r²SCAN+rVV10 run on C8H18BrLiN2O4 [Fdd2] finished: mean Bader charge (Li) = 0.91 e, mean Bader charge (C) = 0.62 e, mean Bader charge (O) = -1.32 e, mean Bader charge (N) = -1.10 e, mean Bader charge (H) = 0.13 e, mean Bader charge (Br) = -0.77 e
r2SCAN run on Ni₉Ga₂Sn intermetallic [P4/mmm, tetragonal] finished: mean Bader charge (Ni) = -0.17 e, mean Bader charge (Ga) = 0.45 e, mean Bader charge (Sn) = 0.59 e
r²SCAN+rVV10 run on C₈H₈N₂Se [P2₁/c, monoclinic] finished: mean Bader charge (C) = 0.23 e, mean Bader charge (H) = 0.12 e, mean Bader charge (N) = -1.33 e, mean Bader charge (Se) = -0.19 e
r2SCAN run on Y₂Ni₄Ge₃Si [P4̄m2, tetragonal] finished: mean Bader charge (Y) = 1.74 e, mean Bader charge (Ni) = -0.58 e, mean Bader charge (Ge) = -0.40 e, mean Bader charge (Si) = 0.03 e
r2SCAN run on barium yttrium niobium oxide (Ba₄YNb₃O₁₂) [Im3̄m, cubic] finished: mean Bader charge (Ba) = 1.58 e, mean Bader charge (Y) = 2.16 e, mean Bader charge (Nb) = 2.61 e, mean Bader charge (O) = -1.36 e
r²SCAN+rVV10 run on C₁₀H₆Br₂O₂ [P2₁/c, monoclinic] finished: mean Bader charge (C) = 0.19 e, mean Bader charge (H) = 0.10 e, mean Bader charge (O) = -1.20 e, mean Bader charge (Br) = -0.05 e
r2SCAN run on Sm₂Si₂O₇ [P1̄, triclinic] finished: mean Bader charge (Sm) = 2.29 e, mean Bader charge (Si) = 3.32 e, mean Bader charge (O) = -1.60 e
r2SCAN run on CaMg₃GeN₄ [Cm, monoclinic] finished: mean Bader charge (Ca) = 1.49 e, mean Bader charge (Mg) = 1.68 e, mean Bader charge (Ge) = 1.91 e, mean Bader charge (N) = -2.11 e